- ordered PdSe$_{0.5}$S$_{1.5}$ (space group Pc, no. 7), neutral palladium-site vacancy (site 2 of 2), 24-atom cell, from the pure elements: rVV10 formation energy E$_f$ 1.47 eV
- ZrAg$_2$In (space group P4mm, no. 99): DFT-LDA (remark: doubtful: it includes the strain energy of another functional's geometry) ΔE$_f$ -0.13 eV/atom
- Ag10AlCd (space group C2/m): MACE-MPA-0 (machine-learned potential) bulk modulus B 79 GPa
- Zr$_3$RuO, (110)-oriented film, about 9 Å thick (on the ordered crystal's own axes): r2SCAN meta-GGA electron work function 3.33 eV